First-principles data

At the r2SCAN on r2SCAN+rVV10 geometries level, an N atom (in H5N2Si; bonded to 2 H and N) of the adsorbed product of the step N-SiH2Cl* + N2H4 → N-SiH2(NHNH2)* + HCl (earlier: SiH2Cl2 binds at N-H and loses Cl as HCl) on (0001) face of beta-Si3N4 bearing 6.0 NH2 and 6.0 NH species per square nanometre (adsorbed at a surface density of 0.67 × 10¹⁴ per cm²) (remark: the product may have lower forms) shows a Q_Bader of N (ground state) of -0.81 e, a Bader charge of N with the core hole (hole charge included) of -0.90 e and a Bader electrons gained by the adsorbate upon core-hole creation (overestimates the charge transfer) of 0.11.